Calculated properties

Ti8Al3 (C2/m), neutral Al vacancy (next to 12 Ti), in the aluminum-rich limit, using a cell of 33 atoms; r²SCAN; defect formation energy: 3.69 eV
ScInZnSe3 (Cmcm), neutral In vacancy, 36-atom cell, from the pure elements; PET-MAD-S 1.6 (machine-learned potential); defect formation energy: 0.55 eV
Cd5HgS3Se3 (P3m1), neutral Cd-on-Hg antisite, 48-atom cell, from the pure elements; PET-OMAD-S (machine-learned potential); defect formation energy: -0.75 eV
YPd4P2 (P42/mnm), neutral Y vacancy, 28-atom supercell, elemental reference states; PET-OMat-S (machine-learned potential); defect formation energy: 3.81 eV
Fr2Se3 (Cc), neutral O at an interstitial site, in the selenium-rich limit, using a cell of 30 atoms; HSE (remark: doubtful: it includes the strain energy of another functional's geometry); defect formation energy: -1.06 eV
Hf5C4N (C2/m), neutral Hf vacancy (next to 4 C and 2 N), 30-atom supercell, elemental reference states; HSE (remark: doubtful: it includes the strain energy of another functional's geometry); defect formation energy: 8.28 eV
Y3Cu2Ga9 (C2/m), neutral Cu vacancy, 28-atom cell, from the pure elements; HSE (remark: doubtful: it includes the strain energy of another functional's geometry); defect formation energy: 0.63 eV
Ti3CAsN (P-3m1), neutral Ti vacancy (next to 3 C), 48-atom cell, from the pure elements; HSE (remark: doubtful: it includes the strain energy of another functional's geometry); defect formation energy: 5.39 eV
Co5Pt6Ni (Immm), neutral Pt vacancy (next to 7 Co, 1 Ni and 4 Pt), 36-atom supercell, elemental reference states; r²SCAN; defect formation energy: 1.95 eV
Ca3Al3Si2TaO14 (P321), neutral Ca vacancy, 46-atom cell, from the pure elements; AM05 (remark: doubtful: it includes the strain energy of another functional's geometry); defect formation energy: 10.40 eV
Ba8La (I4/mmm), neutral Ba vacancy (next to 11 Ba and 1 La), in the lanthanum-rich limit, using a cell of 27 atoms; GGA-PBEsol; defect formation energy: 1.34 eV
PbCdZn6Se8 (P-42m), neutral Li interstitial, 32-atom cell, from the pure elements; HSE (remark: doubtful: it includes the strain energy of another functional's geometry); defect formation energy: 0.34 eV
Hf3IrAu2Al3 (P31m), neutral Ir on the Al site, 27-atom supercell, elemental reference states; MACE-MPA-0 (machine-learned potential); defect formation energy: 0.64 eV
ScIn3Al4N8 (C2), neutral In vacancy (site 1 of 2), 32-atom cell, from the pure elements; r²SCAN+D3(BJ)-ATM (remark: doubtful: it includes the strain energy of another functional's geometry); defect formation energy: 5.69 eV
GaAl2N3 (P4/nmm), neutral Ga vacancy, 48-atom cell, from the pure elements; r²SCAN+D4 (remark: doubtful: it includes the strain energy of another functional's geometry); defect formation energy: 5.31 eV
ScNi2Al3 (P63/mmc), neutral Al on the Ni site, 48-atom supercell, elemental reference states; GGA-PBEsol; defect formation energy: 1.08 eV